SrBi2 (space group Cmcm) was studied in PET-OMat-S (machine-learned potential), where its E_f equals -0.6 eV atom⁻¹.
CuTaCo2 (space group P4/mmm) was studied in r²SCAN+rVV10 (remark: doubtful: it includes the strain energy of another functional's geometry), where its E_f equals 0.0 eV atom⁻¹.
Within PBEsol+SOC, Ge5Sn7 (space group P3m1) (remark: doubtful: it includes the strain energy of another functional's geometry) is found to have an E_f of 0.1 eV atom⁻¹.
Within PET-MAD-S 1.6+D3(BJ) (machine-learned potential), InBNAs (space group P-6m2) is found to have an E_f of 0.4 eV atom⁻¹.
Within PBE+D3(BJ), PtTiSe4 (space group P-3m1) is found to have an E_f of -0.7 eV atom⁻¹.
Ti2SrPbO6 (space group Amm2) was studied in DFT (PBEsol) (remark: doubtful: it includes the strain energy of another functional's geometry), where its E_f equals -2.8 eV atom⁻¹.
In the lab, LaSn3 (Pm-3m) shows a formation enthalpy of -253 kJ/mol (AuCu3 type, 298 K, calorimetry). Within r2SCAN meta-GGA, L12 LaSn3 (space group Pm-3m) is found to have an E_f of -0.6 eV atom⁻¹.
Pt4GeSi3 (space group R3m) was studied in DFT (PBE), where its E_f equals -0.5 eV atom⁻¹.
Within DFT-LDA, Al3Te2S (space group P-3m1) (remark: doubtful: it includes the strain energy of another functional's geometry) is found to have an E_f of -0.4 eV atom⁻¹.
Within DFT (PBEsol), Al2BP3 (space group C2221) (atomic ordering with C2221 symmetry) is found to have an E_f of -0.4 eV atom⁻¹.
PtCs2C2 (space group P-3m1) was studied in MACE-MPA-0 (machine-learned potential), where its E_f equals -0.1 eV atom⁻¹.
ordered In0.75Ga0.25Sb0.25As0.75 (space group Pm) was studied in DFT (PBE), where its E_f equals -0.2 eV atom⁻¹.
Within DFT (PBEsol), Lu3AsSe3 (space group R3m) is found to have an E_f of -1.5 eV atom⁻¹.
Cu2CaSr2Bi2O8 (Bi2212) (space group I4/mmm) was studied in MACE-MPA-0 (machine-learned potential) (remark: doubtful: it includes the strain energy of another functional's geometry), where its E_f equals -1.8 eV atom⁻¹.
Within DFT (PBEsol), Zn4Cu2AuPt (space group Pmmm) is found to have an E_f of -0.2 eV atom⁻¹.
Within PET-OMat-S (machine-learned potential), Sn2Cu3Ag3 (space group Pm) is found to have an E_f of 0.0 eV atom⁻¹.